{"formula": "amorphous mixed oxide of indium, gallium and zinc in the atomic proportions 1:3:6", "case": "O atom (bonded to 1 Ga and 2 Zn; to 2 Ga and 2 Zn without the defect; 3.11 Å from the defect) at interstitial H (charge -1; as a hydroxyl; nearest metals Ga at 2.4 Å, Zn at 2.5 Å, Zn at 2.6 Å, Zn at 2.7 Å and Ga at 2.9 Å)", "xc": "HSE06 on r²SCAN geometries", "remark": "such values missed their lab check; a learned potential made the glass; metals trap two of the electrons, and in HSE06 such forms are almost never as stable as charge +1; includes a lasting rearrangement of the glass", "quadrupole coupling C_Q of ¹⁷O [MHz]": 5.73}
{"formula": "amorphous InZnO_x (In/Zn = 1/3)", "case": "O atom (bonded to 4 Zn; 3.14 Å from the defect) at interstitial H (charge -1; as a hydroxyl; nearest metals Zn at 2.3 Å, Zn at 2.4 Å, Zn at 2.5 Å, Zn at 2.7 Å and Zn at 2.9 Å)", "xc": "r2SCAN", "remark": "such values missed their lab check; a learned potential made the glass; it may ionize in a larger cell; metals trap two of the electrons, and in HSE06 such forms are almost never as stable as charge +1; includes a lasting rearrangement of the glass", "quadrupole coupling C_Q of ¹⁷O [MHz]": -3.23, "field-gradient asymmetry η": 0.27}
{"formula": "amorphous mixed oxide of indium, gallium and zinc in the atomic proportions 1:3:2", "case": "O atom (bonded to 3 In and 1 Zn; 3.79 Å from the defect) at interstitial H (charge -1; as a hydroxyl; nearest metals Ga at 2.4 Å, Zn at 2.5 Å, In at 3.1 Å, Ga at 3.4 Å and Zn at 3.7 Å)", "xc": "LAK on r²SCAN geometries", "remark": "such values missed their lab check; a learned potential made the glass; it may ionize in a larger cell; metals trap two of the electrons, and in HSE06 such forms are almost never as stable as charge +1", "quadrupole coupling C_Q of ¹⁷O [MHz]": 2.32}
{"formula": "amorphous mixed oxide of indium, gallium and zinc in the atomic proportions 4:1:1", "case": "O atom (bonded to 2 In and 1 Ga at 1.95 to 2.21 Å), pristine structure from quench run 1", "xc": "r2SCAN", "remark": "such values missed their lab check; a learned potential made the glass; the sign means little, as η is near 1", "quadrupole coupling C_Q of ¹⁷O [MHz]": -3.45, "field-gradient asymmetry η": 0.91}
{"formula": "amorphous In-Ga-Zn oxide (In:Ga:Zn = 4:2:3)", "case": "O atom (bonded to 1 Ga and 3 Zn at 1.93 to 2.09 Å), defect-free, quenched sample 1", "xc": "HSE06 on r²SCAN geometries", "remark": "such values missed their lab check; a learned potential made the glass", "quadrupole coupling C_Q of ¹⁷O [MHz]": 4.39}
{"formula": "amorphous GaZnO_x (Ga/Zn = 1/5)", "case": "O atom (bonded to 2 Ga and 1 Zn at 1.86 to 2.00 Å), pristine structure from quench run 1", "xc": "r²SCAN with semicore states", "remark": "such values missed their lab check; a learned potential made the glass", "quadrupole coupling C_Q of ¹⁷O [MHz]": 4.15}
{"formula": "glassy Ga2O3", "case": "O atom (bonded to 3 Ga; 3.80 Å from the defect) at interstitial H (charge -1; as a hydroxyl; nearest metals Ga at 2.4 Å, Ga at 2.5 Å, Ga at 2.5 Å, Ga at 2.6 Å and Ga at 2.9 Å)", "xc": "HSE06 on r²SCAN geometries", "remark": "such values missed their lab check; a learned potential made the glass; metals trap two of the electrons, and in HSE06 such forms are almost never as stable as charge +1", "quadrupole coupling C_Q of ¹⁷O [MHz]": 5.58}
{"formula": "glassy InGaZnO4", "case": "O atom (bonded to 1 In, 1 Ga and 2 Zn; 3.02 Å from the defect) at an O vacancy holding one H (charge +1; as H on metal; the missing O was bonded to 3 In; nearest metals In at 2.0 Å, In at 2.1 Å, In at 2.3 Å, Zn at 3.1 Å and In at 3.1 Å)", "xc": "HSE06 on r²SCAN geometries", "remark": "such values missed their lab check; a learned potential made the glass", "quadrupole coupling C_Q of ¹⁷O [MHz]": -1.73}